Computed values

We ran r2SCAN+rVV10 on the (10-10) surface of TiVTe2 (P63/mmc) and found that its surface energy σ is 0.97 J/m2.
When YVCo3 (Pmmn) is calculated with DFT-r2SCAN, the average volume per atom is 15.3 Å^3/atom.
We ran DFT-r2SCAN on LiPaUO6 (C2/m) and found that its average volume per atom is 12.2 Å^3/atom.
We ran r2SCANh on KNiO2 (C2/m) and found that its calculated minimum direct band gap is 2.44 eV, its calculated density is 3.16 g/cm³ and its decomposition energy (negative if stable) is -3 meV per atom.
When trigonal Al<sub>3</sub>IrMo (P-3m1) is calculated with DFT-r2SCAN, the average volume per atom is 15.3 Å^3/atom.
When trigonal FeIrRu (P3m1) is calculated with DFT-r2SCAN, the average volume per atom is 13.4 Å^3/atom.
We ran r2SCAN+rVV10 on the (0001) hexagonal AsK<sub>2</sub>Na surface (P6<sub>3</sub>/mmc) and found that its ionisation energy is 2.06 eV.
When monoclinic NbNi<sub>3</sub>Se<sub>5</sub> (P2<sub>1</sub>/m) is calculated with r2SCAN+rVV10, the maximum local magnetic moment is 0.76 μ_B, the magnetization is 0.00 T, the magnitude of the spin polarisation P at the Fermi energy is 0.00 % and the FM stabilisation energy against the most favourable competing order is -7 meV per magnetic atom.
We ran DFT-r2SCAN on GaNbWO6 (P-421m) and found that its E<sub>form</sub> is -2.37 eV/atom.
We ran DFT-HSE06 on Mg2Au (Pnma) and found that its calculated E<sub>g</sub> is 0.00 eV.
We ran DFT-PBEsol on the (110) surface of CrBe4H4 (I4/mmm) (no spin) (remark: perhaps lowered by a distortion) and found that its surface energy σ is 0.54 J/m2.
We ran r2SCAN+rVV10 on orthorhombic Ag<sub>2</sub>Bi<sub>4</sub>La<sub>2</sub>Pd (Amm2) and found that its average volume per atom is 26.4 Å^3/atom.